First-principles data

crystal	symmetry	case	theory	cleaving energy [J m-2]
FeNbSe2	No. 14	isolated sheet, 2 layers thick	rVV10	0.48
hafnium diselenide	No. 166	isolated sheet, 2 layers thick	DFT-LDA	0.17